{"formula": "RbAgC2", "sg": "P4/mmm", "case": "Sr substituting for Rb, 1 in 8", "xc": "DFT (PBEsol)", "energy of substitution [eV]": -0.70}
{"formula": "Al₃PdZr₃Ge₂", "sg": "P31m", "case": "Zn_Ge, substitution level 1/6", "xc": "hybrid DFT (HSE06)", "remark": "doubtful: it includes the strain energy of another functional's geometry", "energy of substitution [eV]": 0.51}
{"formula": "Ga₂AgAsSe₂", "sg": "I4̄m2", "case": "Zn_Ga, substitution level 1/10", "xc": "MACE-MPA-0 (machine-learned potential)", "energy of substitution [eV]": 0.27}
{"formula": "AlBiF₆", "sg": "R3̄", "case": "Sn_Bi, substitution level 1/4", "xc": "MACE-MPA-0 (machine-learned potential)", "energy of substitution [eV]": 0.84}
{"formula": "RhRuZrMg", "sg": "P4mm", "case": "Li_Mg, substitution level 1/8", "xc": "PET-OMat-S (machine-learned potential)", "energy of substitution [eV]": 0.93}
{"formula": "ZnPbSe₂", "sg": "P6₃mc", "case": "Bi_Pb, substitution level 1/8", "xc": "WC", "remark": "doubtful: it includes the strain energy of another functional's geometry", "energy of substitution [eV]": 0.71}
{"formula": "ZrScSi", "sg": "P31m", "case": "Al_Si (next to 6 Sc and 3 Zr), substitution level 1/18", "xc": "DFT (r2SCAN)", "energy of substitution [eV]": 1.64}
{"formula": "NiSi₂", "sg": "I4/mmm", "case": "Mn_Ni, biaxial ε_∥ = -0.75% on (001), doping level 1/8", "xc": "WC", "remark": "doubtful: it includes the strain energy of another functional's geometry", "energy of substitution [eV]": -0.18}